DFT results

compound	symmetry	theory	result
Sr₃TiIrO₇	I4mm	DFT-r2SCAN	magnitude of the Ir spin magnetic moment with spin-orbit coupling 0.27 μB
Li₂EuSiSe₄	I4̄2m	r2SCAN+U	antiferromagnetic ordering temperature 6.2 K; mean-field ordering temperature 8.4 K; Curie-Weiss temperature θCW -9.6 K; bandwidth of the spin-wave dispersion 0.67 meV; highest magnon speed 0.40 km/s; slowest magnon speed 0.29 km/s